Calculated properties

Ir$_{3}$Co$_{5}$RhTi$_{3}$ (P2/m, monoclinic); mBEEF (remark: doubtful: it includes the strain energy of another functional's geometry); energy of mixing from Ti3RhCo8 and Ti3RhIr8 in the P2/m structure: 37.52 meV/atom